We ran r²SCAN-D4//ωB97X-D3(BJ) on the gas-phase ion-pair formation e⁻ + GaHFCl → GaHCl⁺ + F⁻ + e⁻ (remark: not checked against measurements) and found that its thermodynamic threshold energy at 0 K is 9.75 eV.

When the gas-phase dissociative ionization e⁻ + GeH2(iBu) → GeH(iBu)⁺ + H + 2 e⁻ is calculated with r²SCAN-D4//ωB97X-D3(BJ) (remark: not checked against measurements), the thermodynamic threshold energy at 0 K is 10.22 eV.

When the gas-phase dissociative electron attachment e⁻ + AlMe2(tBu) → AlMe2 + tBu⁻ is calculated with ωB97M-V//ωB97X-D3(BJ) (remark: not checked against measurements), the thermodynamic threshold energy at 0 K is 3.18 eV.

We ran B2GP-PLYP-D3(BJ)//ωB97X-D3(BJ) on the YF⁺ + F + 2e⁻ channel in electron ionization of gaseous YF2 (remark: not checked against measurements) and found that its thermodynamic threshold energy at 0 K is 12.84 eV.

When the reaction FeF2(CO)3(g) + e⁻ → FeF2(CO)2⁻(g) + CO(g) is calculated with PBE0-D3(BJ)//ωB97X-D3(BJ) (remark: not checked against measurements; a ground state's spin is unsure), the thermodynamic threshold energy at 0 K is -1.81 eV.

We ran r²SCAN-D4//ωB97X-D3(BJ) on the gas-phase dissociative electron attachment e⁻ + CrO(OH) → CrO + OH⁻ (remark: not checked against measurements) and found that its thermodynamic threshold energy at 0 K is 2.95 eV.

We ran ωB97M-V//ωB97X-D3(BJ) on the production of CF3⁻ plus B(CF3)2 by dissociative attachment of a free electron to vapor-phase B(CF3)3 (remark: not checked against measurements) and found that its thermodynamic threshold energy at 0 K is 2.61 eV.

When dissociative attachment (e + PS → P + S⁻, gas phase) is calculated with CCSD(T)//ωB97X-D3(BJ) (remark: not checked against measurements), the thermodynamic threshold energy at 0 K is 2.31 eV.

We ran B2GP-PLYP-D3(BJ)//ωB97X-D3(BJ) on the gas-phase dissociative ionization e⁻ + Mg(NH2)(NEt2) → Mg(NH2) + NEt2⁺ (rearranged) + 2 e⁻ (remark: not checked against measurements) and found that its thermodynamic threshold energy at 0 K is 8.11 eV.

When the gas-phase dissociative ionization e⁻ + YEtCl2 → YCl2 + C2H5⁺ + 2 e⁻ is calculated with CCSD(T)//ωB97X-D3(BJ) (remark: not checked against measurements), the thermodynamic threshold energy at 0 K is 10.91 eV.

We ran ωB97M-V//ωB97X-D3(BJ) on the gas-phase dissociative ionization e⁻ + NbS → Nb + S⁺ + 2 e⁻ (remark: not checked against measurements) and found that its thermodynamic threshold energy at 0 K is 15.56 eV.

We ran r²SCAN-D4//ωB97X-D3(BJ) on the gas-phase ion-pair formation e⁻ + P(OMe) → P⁻ + OCH3⁺ (rearranged) + e⁻ (remark: not checked against measurements) and found that its thermodynamic threshold energy at 0 K is 9.86 eV.